{"formula": "rhombohedral GeBi2Se4", "sg": "R3m, no. 160", "xc": "r2SCANh", "calculated widest gap near the Fermi level [eV]": 0.621, "calculated gap between filled and empty levels [eV]": 0.621}
{"formula": "trigonal Ba2SrSn3O9", "sg": "P-3m1, no. 164", "xc": "HSE06@PBE", "calculated widest gap near the Fermi level [eV]": 2.225, "calculated gap between filled and empty levels [eV]": 2.225}